{"formula": "EuThF6", "sg": "Cmme", "xc": "r2SCAN", "E_VBM − E_VBM(opposite spin) [eV]": 6.40, "opposite-spin CBM relative to the overall CBM [eV]": 0.00}
{"formula": "Pd2Pt5Cu", "sg": "I4/mmm", "xc": "r2SCAN", "compression modulus [GPa]": 236}